crystal	symmetry	system	theory	remark	result
gallium nitride (GaN)	-	B<sub>Ga</sub>-Mg<sub>Ga</sub> complex, charge 0, C1 symmetry, local vibrational mode: the 9th highest of 9, in a phonon gap	r²SCAN	its lab check passed, but had no case like this	¹¹B→¹⁰B isotope shift of the harmonic frequency for the defect's B atom 3.4 1/cm
one Br atom on free-standing graphene with a divacancy whose 4 rim atoms each carry one H	-	-	RPBE-D3(0) on r2SCAN+rVV10 geometries	r2SCAN+rVV10 missed the one such barrier measured; the atom probably desorbs more easily than it passes; partly strain, at r2SCAN+rVV10's lattice constant	energy barrier for passing through the sheet from the landing site 4.28 eV
gallium arsenide (GaAs)	-	Co<sub>i</sub> defect, q = +1, spin state 2S = 2	HSE06	-	shortest Co–Ga distance around Co (×4) 2.56 angstrom; k<sub>stretch</sub>(Co–Ga) for the 4 nearest Ga atoms 2.3 eV/Å²; shortest Co–As distance around Co (×6) 2.83 angstrom; k<sub>stretch</sub>(Co–As) for the 6 nearest As atoms 0.9 eV/Å²
Al3Sc	Pm-3m	dissolved Re, rich limits set by the pure elements or spontaneous vacancies, ignoring other compounds	PBEsol on r2SCAN geometries	the same calculation in r2SCAN missed its lab check	Q (V_Al mechanism, equilibrium, Al-rich, from the most stable site) 3.90 eV; activation energy for Al-vacancy-mediated diffusion at equilibrium under Sc-rich conditions, referenced to the most stable site 3.27 eV
MgO	Fm-3m	Ga on Mg's site next to interstitial H, in its lowest form at each charge	DD-r2SCAN	not checked against measurements	(0/-2) CTL above the VBM 7.72 eV; pressure coefficient of the (0/-2) transition level relative to the valence band maximum 45 meV/GPa; shift per unit pressure of the (0/-2) trap depth measured from the conduction band edge, E<sub>C</sub> − E<sub>T</sub> 20 meV/GPa
wurtzite ZnO	P63mc	B on O's site, charge +3, B relaxed off the site, like an interstitial beside a vacancy, no free-carrier scattering, 1e20 defects/cm³, averaged over directions	r2SCAN + T-matrix and Boltzmann transport	this method missed its lab check on dopants that give free carriers; the defect's scattering is probably a little low	k<sub>L</sub> (T = 200 K) 23.9 W/(m·K); k<sub>L</sub> (T = 400 K) 14.9 W/(m·K); k<sub>L</sub> (T = 600 K) 11.0 W/(m·K)
H2 adsorbed on Ir(211) precovered with 9.1 O per nm²	-	1.09 nm² cell	rev-vdW-DF2	this method missed its lab check on clean surfaces; a pose with a barely broken bond is lower; an adsorbed state may be short-lived; the layer has a lower arrangement that the search missed; the search may have missed a lower arrangement of the layer	E<sub>ad</sub> (negative = bound) -0.09 eV
silicon (Si)	Fd-3m	Mn_Si at a Lomer edge dislocation, Burgers vector 1/2⟨110⟩, line along ⟨110⟩, glide plane (001), core structure: 5/7 ring, one defect per 15.4 Å of line	HSE06 on r2SCAN geometries	the same calculation in r2SCAN missed its lab check; may be much too strong, as the cell's other dislocations add to the shear; the crystal between the cell's cores is strongly sheared	defect–dislocation binding energy at E<sub>F</sub> = E<sub>V</sub> + 0.23 eV, positive for attraction 1.24 eV; defect–dislocation binding energy at E<sub>F</sub> = E<sub>V</sub> + 0.93 eV, positive for attraction 1.79 eV
clean AlN(10-10) surface	-	etch step CF3I(g) → CF2 (on 1 Al) + F (on 1 Al) + I (on 1 Al), where the CF2 is held only through its F, with no bond from its C to the surface (CF3I breaking its C-I bond), cell area 0.93 nm²	r2SCAN+rVV10	-	ΔZPE‡ (relative to the adsorbed state) -0.04 eV; ZPE correction to the transition-state energy relative to the separated reactants -0.03 eV; ZPE correction to E<sub>ads</sub> (before reaction) 0.01 eV
a-InGaZnO<sub>4</sub> with 6.9 surface OH sites per nm²	-	band of the Ga-O stretch of OH bonded to Ga (one mode per cell) at the reacting site after the step O-SiH2(NEt2)* + H2O → O-SiH2(OH)* + HNEt2 (earlier: SiH2(NEt2)2 binds at O-H and loses NEt2 as HNEt2), 1.2 nm² surface cell	rev-vdW-DF2	one small patch, and a learned potential made the glass; the product may have lower forms	average length of the bonds undergoing the stretching vibration 1.845 angstrom
TS of the protolysis B(CH<sub>3</sub>)(OH)<sub>2</sub>(g) + H<sub>2</sub>O(g) → B(OH)<sub>3</sub>(g) + CH<sub>4</sub>(g)	-	along the singlet reaction coordinate	ωB97X-D3(BJ)	-	breaking B–C bond length 1.83 angstrom; breaking-bond B-C MBO 0.72; breaking H–O bond length 1.21 angstrom; breaking-bond H-O MBO 0.47; forming B–O bond length 1.61 angstrom; Mayer bond order between the bond-forming B and O atoms 0.73
bare (110)-oriented tantalum surface	-	surface Ta atom (bonded to 10 Ta, and to 3 O of the adsorbate; 0.3 Å above the adsorbate-free surface's top heavy atom) beside reacted RuO4 (split into ORu (on Ta) and 3 × O (on Ta)), surface coverage 0.81 nm⁻²	r2SCAN+rVV10	other products may be lower	smallest bond length d(Ta–Ta) 2.99 angstrom; longest Ta–Ta bond length 3.50 angstrom; shortest Ta–O_ads bond distance 2.00 angstrom; maximum bond length r<sub>max</sub>(Ta–O_ads) 2.13 angstrom
single Cl-for-O substitution in an amorphous oxide with cation composition In:Ga:Zn = 5:1:6	-	O site with Ga–O = 1.82 Å and In–O = 2.13, 2.19 Å before defect formation, E<sub>F</sub> = E<sub>CBM</sub>, chemical potentials from ½Cl<sub>2</sub> and ½O<sub>2</sub>	HISS	a learned potential made the glass; not checked against measurements; one site in one model; the ion has left its site, so it's more like an interstitial near a neutral vacancy; includes a lasting rearrangement of the glass	defect formation energy, q = -1 3.81 eV
reconstructed fluorinated h-La<sub>2</sub>O<sub>3</sub>(0001) with F, after substitution of 0.8 O nm⁻² by 2 F apiece	-	1.20 nm² supercell	rev-vdW-DF2//r2SCAN+rVV10	-	shift of the vacuum level from the unmodified surface, relative to the potential deep in the slab 0.02 eV
BAs	F-43m	in shear on (001) along [100], other stresses relaxed	RPBE	not checked against measurements	γ<sub>eng</sub> at τ<sub>peak</sub> 35 %
β-Si<sub>3</sub>N<sub>4</sub> (0001) slab with 6.0 surface NH<sub>2</sub> and 6.0 surface NH per square nanometer	-	etch step (*N)2SiF2 + HF(g) + HF(g) → (*N)SiF3 + *NH + HF(g) (HF breaking the Si-N back bond, with a second HF as the proton's relay; once the site has reacted with 1 HF; the site also has a dative bond to *NH2), 1.50 nm² supercell	HSE06-D3(BJ)//r2SCAN+rVV10	r2SCAN+rVV10 missed its lab check on barriers; a barrierless path may exist; a higher saddle may lie on the way; a lower path may exist; the saddle covers only a later part of the step; the saddle covers only part of the step	reverse barrier from the adsorbed products 0.74 eV
α-Ga<sub>2</sub>O<sub>3</sub> in space group R-3c with Zr on 1.56% of its Ga sites, N(Zr) = 6.5×10²⁰ cm⁻³	-	periodic dopants in charge state q = 0, undoped lattice parameters from r2SCAN, w/o SOC	LAK on r2SCAN geometries	not checked against measurements	ε<sub>F</sub> − ε<sub>c</sub> 0.848 eV
HZO (HfZrO<sub>4</sub>)	Pc	W<sub>Hf</sub>-O<sub>i</sub> complex, polar orthorhombic phase, Hf and Zr in alternate (001) planes, charge +2, at a 3-fold site of O, C1 symmetry, atom: the defect's O, with 1 O, 2 Zr and 1 Hf as neighbours	r²SCAN	-	on-site force constant along the stiffest axis (all other atoms fixed) 29.0 eV/Å²; middle eigenvalue of the on-site force-constant matrix with all other atoms held fixed 17.9 eV/Å²; lowest eigenvalue of the single-atom Hessian (all other atoms frozen) 5.37 eV/Å²
the reaction TaBr5* → TaBr4* + Br* on Si-terminated TaSi2(10-12) precovered with 3.9 N(CH3)2 per nm²	-	1.53 nm² cell	r2SCAN+rVV10//rev-vdW-DF2	the same calculation in rev-vdW-DF2 missed its lab check on clean surfaces' barriers; the surface itself rearranges	apparent activation energy relative to the gas-phase reactant -0.38 eV
amorphous In-Ga-Zn oxide (In:Ga:Zn = 1:3:6)	-	Zn atom (neighbours O at 1.93, 2.00 and 2.05 Å; H at 1.66 Å; nearest metal Zn at 2.92 Å; 1.66 Å from the defect) at an O vacancy holding two H (charge 0; as two H on metals; the missing O was bonded to 4 Zn; nearest metals Zn at 1.8 Å, Zn at 2.1 Å, Zn at 2.4 Å, Zn at 2.8 Å and Ga at 3.4 Å)	r2SCAN ΔSCF	not checked against measurements; a learned potential made the glass	Zn 2p core-level binding energy shift relative to the Zn average in the defect-free film 0.25 eV
Mg at the Σ = 9 (114)[1-10] symmetric tilt grain boundary in bcc W	-	sitting substitutionally on W positions, solute excess counted as 4.69 solute atoms per nm²	PBEsol + Landauer transport	the same calculation in r2SCAN missed its lab check on pure metals' clean boundaries; may not be converged	additional specific resistance due to the solute 0.27 fΩ m²; resistance–area product (RA) 1.50 fΩ m²; R̄ 58.7 %; area-normalized Landauer conductance 0.3920 ×10¹⁵ S/m²
6-layer stack of BN in Ab Ca Ab Bc Ab Bc stacking	-	stacking written from the bottom layer up, anion sites capitalized	rev-vdW-DF2	not checked against measurements	perpendicular separation of neighbouring atomic planes across the gap between layers 1 and 2 from the bottom 3.269 angstrom; perpendicular separation of neighbouring atomic planes across the gap between layers 2 and 3 from the bottom 3.258 angstrom; perpendicular separation of neighbouring atomic planes across the gap between layers 3 and 4 from the bottom 3.260 angstrom; perpendicular separation of neighbouring atomic planes across the gap between layers 4 and 5 from the bottom 3.258 angstrom; perpendicular separation of neighbouring atomic planes across the gap between layers 5 and 6 from the bottom 3.269 angstrom
Si<sub>3</sub>N<sub>4</sub> on the polar planes of Al<sub>0.25</sub>Ga<sub>0.75</sub>N	-	Al atom (bonded to 1 H at 1.75 Å and 4 N at 1.93 to 2.00 Å; bonded to the added H; 3.2 Å into the Al0.25Ga0.75N from the interface at the metal face (0001) of Al0.25Ga0.75N) at interstitial H (charge -1; 2.6 Å into the Al0.25Ga0.75N from the interface at the metal face (0001) of Al0.25Ga0.75N) in a stack	r2SCAN ΔSCF on HSE06 geometries	atoms' shifts narrowly missed their lab check; one small model of the interface; the frozen core made Al's shifts 12% off in test molecules	ΔE<sub>B</sub>(Al 2p) with respect to the mean E<sub>B</sub> inside the Al<sub>0.25</sub>Ga<sub>0.75</sub>N without the defect -0.75 eV
Si–N bond-breaking reaction between H<sub>2</sub>PO<sub>4</sub>⁻ and a cluster mimicking silicon nitride (Si(NH<sub>2</sub>)<sub>2</sub>F-N(SiH<sub>3</sub>)<sub>2</sub>) under aqueous conditions	-	associative pathway, 3 additional explicit waters, etchant concentration 1 mol/L	LC-ωPBE-D3(BJ)/SMD//B3LYP-D4	this method missed its lab check	ΔG of the reactant complex vs. separated reactants (25 °C) 18.9 kJ mol⁻¹; Gibbs energy of activation for TS1 measured from the separated reactants (Si-O formation and H transfer, 25 °C) 28.0 kJ mol⁻¹; free energy of intermediate 1 (adduct) at 25 °C with respect to the separated reactants -19.3 kJ mol⁻¹; relative Gibbs energy of TS2 (hydrogen transfer, 25 °C, separated reactants as zero) -8.4 kJ mol⁻¹; Gibbs free energy of the second intermediate (adduct) relative to the separated reactants at 25 °C -25.0 kJ mol⁻¹; Gibbs energy at 25 °C of the third activated complex (formation of the Si–O bond and transfer of hydrogen) taking the separated reactants as zero -6.8 kJ mol⁻¹
WCl<sub>5</sub> + PH<sub>3</sub> → W(PH<sub>2</sub>)Cl<sub>4</sub> + HCl (gas-phase protonolysis)	-	-	CCSD(T)//ωB97X-D3(BJ)	the same calculation in ωB97M-V missed its lab check on activation energies; strong spin-orbit coupling is left out; its basis overbinds saddles with such heavy atoms, so the barrier is probably too low	H(TS) − H(separated reactants) at 298 K on the doublet (S = 1/2) surface 66.5 kJ mol⁻¹
Mg-doped, O-deficient Pca2_1 Hf<sub>0.5</sub>Zr<sub>0.5</sub>O<sub>2</sub> with Mg on 3.12% of cation sites and O vacancies on 1.56% (charge-compensating) plus 1.56% (uncompensated) of the O sites	-	at zero stress, one Zr<sub>16</sub>Hf<sub>15</sub>MgO<sub>62</sub> SQS realization, spatially uniform switching, roles of polar and spacer layers exchanged	PBEsol	the same calculation in r2SCAN+rVV10 missed its lab check; real films switch at far lower fields	theoretical intrinsic coercivity from the steepest slope of the polarization-reversal path, forward 10.2 MV/cm; ideal coercive field from the steepest point of the switching energy profile, backward 8.7 MV/cm
monoclinic hafnia	P2<sub>1</sub>/c	Mg<sub>Hf</sub>-Sc<sub>Hf</sub> complex, charge 0, spin 1/2, about C1 symmetry, nucleus: Mg with 7 O at 2.00 to 2.44 Å, part of the defect, 2.44 Å from the atom with the most spin	DD-PBE0 on HSE06 geometries	-	spin density integrated over the atom's Voronoi cell 0.002 electrons
Al4Sb3As	P-43m	Zn on Al's site, an ordered alloy	DD-RSH-CAM	-	distance between Zn and its nearest neighbor As in the 0 charge state 2.48 angstrom; distance of the Zn atom from the lattice site, charge 0 0.12 angstrom; distance between Zn and its nearest neighbor As in the -1 charge state 2.52 angstrom; distance of the Zn atom from the lattice site, charge -1 0.02 angstrom
reactant adduct of the vapor-phase abstraction step MoO<sub>2</sub>F<sub>2</sub> + SiCl<sub>3</sub> → MoO<sub>2</sub>F + SiCl<sub>3</sub>F	-	multiplicity: doublet	ωB97X-D3(BJ)	-	S − S(separated reactants) at 298 K and 1 bar -157.9 J/(mol K); Mo···Si separation in the additional bonding contact between the reactants 2.81 angstrom; Mayer bond order (MBO) of the additional Mo–Si bond linking the reactants 0.41; Σq_Hirshfeld (atoms of reactant 1) -0.16 e; net spin population on the first reactant fragment 0.41
interstitial molecular O<sub>2</sub> in amorphous In-Ga-Zn-O with In:Ga:Zn of 1:1:2	-	at a site beside a void where it rests at charge 0 as a triplet O2 molecule, with O bonded to Zn at 2.38 Å, Zn at 2.41 Å, and O bonded to no metal	HSE06 (relaxed in HSE06)	a learned potential made the glass; not checked against measurements, and a related check on crystals missed; one site in one model	effective correlation energy U -0.12 eV
α-SnO	P4/nmm	Rh on Sn's site	DD-RSH-CAM	an unsure finite-size correction; less sure for a partly filled d or f shell; the host's gap may be too wide; this method missed its lab check	(0/-1) CTL above the VBM 0.21 eV
cobalt (Co)	Fm-3m	atomic hydrogen adsorbed on the (111) surface, H adsorbed in a threefold fcc hollow at the close-packed B step (triangular microfacet), coordinated to 2 edge and 1 terrace Co, one adsorbate every 7.3 Å along the step, unreconstructed stepped (332) with 11.3 Å wide terraces	PBEsol	not checked against measurements	energy relative to the most stable terrace site -0.04 eV